{"compound": "the gas-phase dissociative ionization e⁻ + YCl3(OMe2) → YCl3 + Me2O⁺ + 2 e⁻", "method": "ωB97M-V//ωB97X-D3(BJ)", "remark": "not checked against measurements", "thermochemical reaction threshold ΔE(0 K) [eV]": 11.16}
{"compound": "gas-phase dissociative ionization e⁻ + SiEtCl2 → SiCl2 + C2H5⁺ + 2 e⁻", "method": "PBE0-D3(BJ)//ωB97X-D3(BJ)", "remark": "not checked against measurements", "thermochemical reaction threshold ΔE(0 K) [eV]": 10.16}
{"compound": "gas-phase dissociative ionization e⁻ + BMe2(OtBu) → BMe2 + OtBu⁺ (rearranged) + 2 e⁻", "method": "PBE0-D3(BJ)//ωB97X-D3(BJ)", "remark": "not checked against measurements", "thermochemical reaction threshold ΔE(0 K) [eV]": 11.45}
{"compound": "gas-phase dissociative electron attachment e⁻ + Ge(OMe) → Ge + OCH3⁻", "method": "ωB97M-V//ωB97X-D3(BJ)", "remark": "not checked against measurements; an atom's spin-orbit lowering may be too small", "thermochemical reaction threshold ΔE(0 K) [eV]": 2.16}
{"compound": "dipolar dissociation (DD) channel e⁻ + CdH2 → H⁻ + [CdH]⁺ + e⁻ (gas phase)", "method": "B2GP-PLYP-D3(BJ)//ωB97X-D3(BJ)", "remark": "not checked against measurements", "thermochemical reaction threshold ΔE(0 K) [eV]": 10.01}
{"compound": "dipolar dissociation (DD) channel e⁻ + BH(NH3) → H⁻ + [B(NH3)]⁺ + e⁻ (gas phase)", "method": "PBE0-D3(BJ)//ωB97X-D3(BJ)", "remark": "not checked against measurements; a ground state's spin is unsure", "thermochemical reaction threshold ΔE(0 K) [eV]": 8.97}
{"compound": "gas-phase ion-pair formation e⁻ + MeOH → OCH3⁺ (rearranged) + H⁻ + e⁻", "system": "parent molecule: methanol", "method": "ωB97M-V//ωB97X-D3(BJ)", "remark": "not checked against measurements", "thermochemical reaction threshold ΔE(0 K) [eV]": 10.76}
{"compound": "the gas-phase dissociative electron attachment e⁻ + Hf(NMe2)(OH)2 → Hf(NMe2)(OH) + OH⁻", "method": "ωB97M-V//ωB97X-D3(BJ)", "remark": "not checked against measurements", "thermochemical reaction threshold ΔE(0 K) [eV]": 3.70}
{"compound": "gas-phase dissociative ionization e⁻ + SnH2(py) → SnH2 + pyridine⁺ + 2 e⁻", "system": "py: pyridine", "method": "ωB97M-V//ωB97X-D3(BJ)", "remark": "not checked against measurements", "thermochemical reaction threshold ΔE(0 K) [eV]": 10.03}
{"compound": "gas-phase dissociative ionization e⁻ + AlCl(OSiMe3) → AlCl⁺ + OSiMe3 + 2 e⁻", "method": "CCSD(T)//ωB97X-D3(BJ)", "remark": "not checked against measurements", "thermochemical reaction threshold ΔE(0 K) [eV]": 12.99}
{"compound": "gas-phase dissociative electron attachment e⁻ + SeH(vinyl) → Se(vinyl) + H⁻", "method": "r2SCAN-D4//ωB97X-D3(BJ)", "remark": "not checked against measurements", "thermochemical reaction threshold ΔE(0 K) [eV]": 2.34}
{"compound": "gas-phase dissociative ionization e⁻ + AlMeI2 → AlMeI + I⁺ + 2 e⁻", "method": "CCSD(T)//ωB97X-D3(BJ)", "remark": "not checked against measurements", "thermochemical reaction threshold ΔE(0 K) [eV]": 13.77}
{"compound": "gas-phase dissociative electron attachment e⁻ + ScCl2(OiPr) → ScCl(OiPr) + Cl⁻", "method": "B2GP-PLYP-D3(BJ)//ωB97X-D3(BJ)", "remark": "not checked against measurements", "thermochemical reaction threshold ΔE(0 K) [eV]": 1.77}
{"compound": "dipolar dissociation (DD) channel e⁻ + WO(OH) → O⁻ + [W(OH)]⁺ + e⁻ (gas phase)", "method": "PBE0-D3(BJ)//ωB97X-D3(BJ)", "remark": "not checked against measurements", "thermochemical reaction threshold ΔE(0 K) [eV]": 13.51}
{"compound": "CH2Br + Br⁻ channel of DEA to gaseous CH2Br2", "method": "PBE0-D3(BJ)//ωB97X-D3(BJ)", "remark": "not checked against measurements", "thermochemical reaction threshold ΔE(0 K) [eV]": -0.55}
{"compound": "gas-phase dissociative electron attachment e⁻ + MgMe(NH2) → Mg(NH2) + CH3⁻", "method": "CCSD(T)//ωB97X-D3(BJ)", "remark": "not checked against measurements", "thermochemical reaction threshold ΔE(0 K) [eV]": 2.70}